{"formula": "ZrCoC", "sg": "P-62m", "case": "(10-10) surface, 5.1 Å film", "xc": "SevenNet-0 (machine-learned potential)", "E_surf [J/m2]": 1.9}
{"formula": "Mn2Zr2CGe2", "sg": "I4/mmm", "xc": "PBEsol", "volume per atom [Å^3/atom]": 14}
{"formula": "Pb4Sn2S3Te3", "sg": "P3m1", "xc": "HSE06", "calculated widest band gap in the vicinity of the Fermi level [eV]": 0.490, "calculated energy of the lowest unoccupied state relative to the highest occupied state [eV]": 0.490}
{"formula": "SrMgZn2F8", "sg": "Cmmm", "case": "(100) surface, 10.1 Å film", "xc": "r²SCAN", "CBM depth below vacuum [eV]": 4.3}
{"formula": "Sn5Ge4Si3", "sg": "Cm", "case": "neutral silicon-on-tin antisite (next to 1 Ge, 1 Si and 2 Sn), relative to the pure elements, supercell of 36 atoms", "xc": "HSE06", "remark": "doubtful: it includes the strain energy of another functional's geometry", "defect formation energy [eV]": -0.3}
{"formula": "ZnCu3Te4", "sg": "P-43m", "case": "neutral copper-on-tellurium antisite, 32 atoms per supercell", "xc": "r²SCAN+D4", "density of states within about 0.4 eV of the Fermi energy [states/eV per atom]": 0.601}
{"formula": "In4HgAs4Se", "sg": "R3m", "xc": "PET-OMAD-S (machine-learned potential)", "formation energy [eV/atom]": -0.2}
{"formula": "Mo4Ta5", "sg": "I4/mmm", "xc": "LDA", "remark": "doubtful: it includes the strain energy of another functional's geometry", "formation energy [eV/atom]": -0.1}